At the HSE06 on r2SCAN geometries level, an O atom (bonded to 2 Ga and 1 Zn; 3.89 Å from the defect) at an O vacancy holding two H (charge +2; as one H on metal and a hydroxyl; the missing O was bonded to 1 In and 3 Zn; nearest metals Zn at 1.7 Å, Zn at 2.2 Å, Zn at 2.2 Å, In at 2.5 Å and Zn at 3.0 Å) in amorphous InGaZnO_x (In/Ga/Zn molar ratio 2/1/3) (remark: such values missed their lab check; a learned potential made the glass) shows a ¹⁷O quadrupolar coupling constant C_Q of 4.96 MHz. At the r2SCAN level, wurtzite GaN with Sc on 50% of the cation sites ((0001) film at +3% biaxial strain, one quasi-random Ga24Sc24N48 cell) (remark: not checked against measurements) shows a vL along c at constant D of 6.69 km/s. At the transition-state theory on optB88-vdW//r2SCAN+rVV10 level, dichlorobis(cyclopentadienyl)hafnium adsorbed on a full inhibitor layer of bis(dimethylamino)dimethylsilane (bound by SiMe2(NMe2)2 → SiC6H17N2* + ½ H2; 1.9 per nm²) on pristine Ru(0001) (1.57 nm² cell) (remark: not checked against measurements; with estimated vibrations) shows a molecular desorption activation energy from the local Arrhenius slope at 250 °C of 0.69 eV, a decadic logarithm of the molecular desorption rate constant in s⁻¹ at 150 °C of 9.4, a decadic logarithm of the molecular desorption rate constant in s⁻¹ at 250 °C of 11.0 and a decadic logarithm of the molecular desorption rate constant in s⁻¹ at 350 °C of 12.0. At the r2SCAN+rVV10 level, a single Cr adatom on the Mo(110) surface (remark: this method missed its lab check on barriers; functionals disagree on its spin) shows a surface migration energy by the hopping mechanism, easiest direction of 0.305 eV. At the HSE06 + Boltzmann transport with a constant mean free path level, CaGa₂ (space group No. 194) (r2SCAN structure) (remark: not checked against measurements) shows a three-axis-averaged transverse orbital Δρ/ρ(0) at Bℓ = 100 T nm (ℓ the mean free path) of 1.9 %, a three-axis-averaged transverse orbital Δρ/ρ(0) at Bℓ = 1000 T nm (ℓ the mean free path) of 100 %, an orbital magnetoresistance with field parallel to current (average of three axes, B times mean free path = 100 T nm) of 0.23 % and an orbital magnetoresistance with field parallel to current (average of three axes, B times mean free path = 1000 T nm) of 5.3 %. According to LAK on r2SCAN geometries, a Zn atom (neighbours O at 1.86 and 1.98 Å; nearest metal Zn at 2.69 Å; 4.74 Å from the defect) with the most spin in its sphere at an O vacancy holding one H (charge 0; as H on metal; the missing O was bonded to 1 Ga and 2 Zn; nearest metals Ga at 1.8 Å, Zn at 1.9 Å, Zn at 2.1 Å, Zn at 3.0 Å and Ga at 3.4 Å) in gallium zinc oxide (amorphous, 1 Ga per 2 Zn) (remark: not checked against measurements; a learned potential made the glass; the isotropic part lacks core polarization; this form is never the stable one in HSE06) has an isotropic part of the ⁶⁷Zn hyperfine interaction of 556 MHz, a ⁶⁷Zn hyperfine coupling Axx (smallest-magnitude principal value) of 542 MHz, a ⁶⁷Zn HFC tensor principal value of intermediate magnitude of 545 MHz and a largest-magnitude ⁶⁷Zn A-tensor principal component of 580 MHz. At the r2SCAN level, an In atom (bonded to 6 O; 2.96 Å from the defect) at interstitial H (charge +1; as a hydroxyl; nearest metals In at 2.6 Å, In at 2.6 Å, In at 3.0 Å, In at 3.1 Å and In at 3.2 Å) in amorphous InGaZnO_x (In/Ga/Zn molar ratio 10/1/1) (remark: not checked against measurements; a learned potential made the glass; includes a lasting rearrangement of the glass; without the cell's charged background, about 0.2 eV higher per unit of positive charge; with the core hole its sign may differ) shows an initial-state In 1s core-level binding energy shift relative to the In average in the defect-free film of -0.24 eV and an initial-state In 1s core-level binding energy shift relative to the same atom in the defect-free structure of -0.21 eV. According to PBEsol on HSE06 geometries, a vacancy of O in bixbyite In2O3 (space group Ia-3) (charge +1, spin 1/2, about C1 symmetry, nucleus: In with 5 O at 2.10 to 2.18 Å, 4.12 Å from the atom with the most spin) (remark: probably depends on the cell's size) has a NQCC of ¹¹⁵In of 309 MHz and a Voronoi spin population of the atom of 0.039 electrons.